First-principles data

Ti2ZnN in P63/mmc, H substituting for N, 1 in 8 by HSE => substitution energy 4.25 eV